Formula & Case & Functional & Remark & Log10 of the net rate per site in s⁻¹, ignoring competing reactions (150 °C) & Log10 of the net rate per site in s⁻¹, ignoring competing reactions (250 °C) & Log10 of the net rate per site in s⁻¹, ignoring competing reactions (350 °C) \\
\hline
bare TiN(100) slab & reaction Ru(chd)(CO)3 → Ru(chd)(CO)2* + CO* (Ru(chd)(CO)3 = tricarbonyl(1,3-cyclohexadiene)ruthenium) at a full inhibitor layer of trimethoxy(propyl)silane (bound by Si(nPr)(OMe)3 → SiC5H13O2* + CH3O*; 1.7 per nm²), less one molecule per cell,, 1.78 nm² supercell, gas pressure 10 Pa & transition-state theory on rev-vdW-DF2//r2SCAN+rVV10 & not checked against measurements; the product can fall back, so it assumes a further step that takes 1 s; with estimated vibrations & -10.6 & -11.5 & -12.1 \\